{"formula": "H_i defect in amorphous Ga-Zn oxide, cation ratio Ga:Zn = 1:1", "case": "-1 charge state, H–Ga and H–Zn bond lengths 1.55 and 2.11 Å, shortest H···O distance 2.28 Å", "xc": "r²SCAN", "remark": "a learned potential made the glass; this method's wavenumbers just missed their lab check", "highest harmonic wavenumber of H [cm-1]": 2022}
{"formula": "H_i defect in amorphous In-W oxide, cation ratio In:W = 14:1", "case": "charge state -1, H bonded to two In atoms (1.72 and 1.86 Å), closest O 2.45 Å away from H", "xc": "r²SCAN", "remark": "a learned potential made the glass; this method's wavenumbers just missed their lab check", "highest harmonic wavenumber of H [cm-1]": 2063, "Bader charge of H [e]": -0.40}
{"formula": "interstitial H in amorphous In-Ta oxide (In:Ta = 5:1)", "case": "charge -1, with H bonded to In at 1.70 Å, In at 2.26 Å, and 2.50 Å from the nearest O", "xc": "r²SCAN", "remark": "a learned potential made the glass; this method's wavenumbers just missed their lab check", "highest harmonic wavenumber of H [cm-1]": 1830, "Bader charge of H [e]": -0.35}
{"formula": "H at an interstitial site in amorphous In-Sn-Zn oxide (In:Sn:Zn = 1:1:1 at. ratio)", "case": "q = -1, d(H–Zn) = 1.71, 1.72 Å, d(H–In) = 2.07 Å, nearest H···O = 2.36 Å", "xc": "r²SCAN", "remark": "a learned potential made the glass; this method's wavenumbers just missed their lab check", "highest harmonic wavenumber of H [cm-1]": 1398, "Bader charge of H [e]": -0.45}
{"formula": "an O vacancy holding one H in amorphous In-W-Zn oxide (In:W:Zn = 3:1:2)", "case": "charge -1, with H bonded to In at 1.74 Å, and 2.43 Å from the nearest O", "xc": "r²SCAN", "remark": "a learned potential made the glass; this method's wavenumbers just missed their lab check", "highest harmonic wavenumber of H [cm-1]": 1700, "Bader charge of H [e]": -0.37}
{"formula": "single hydrogen atom at an oxygen vacancy site in a-SnO2", "case": "charge state +1, H bonded to two Sn atoms (1.77 and 2.06 Å), closest O 2.63 Å away from H", "xc": "r²SCAN", "remark": "a learned potential made the glass; this method's wavenumbers just missed their lab check", "highest harmonic wavenumber of H [cm-1]": 1692, "Bader charge of H [e]": -0.39}
{"formula": "interstitial H in amorphous In2O3 (in cells of 150 atoms)", "case": "q = -1, H bound to 3 In at 1.92/1.98/2.34 Å, closest H···O contact 2.43 Å", "xc": "r²SCAN", "remark": "a learned potential made the glass; this method's wavenumbers just missed their lab check", "highest harmonic wavenumber of H [cm-1]": 1386, "Bader charge of H [e]": -0.49}
{"formula": "interstitial H in amorphous In-Sn-Zn oxide (In:Sn:Zn = 4:1:1)", "case": "charge -1, with H bonded to In at 1.78 Å, In at 1.80 Å, and 2.27 Å from the nearest O", "xc": "r²SCAN", "remark": "a learned potential made the glass; this method's wavenumbers just missed their lab check", "highest harmonic wavenumber of H [cm-1]": 1891, "Bader charge of H [e]": -0.40}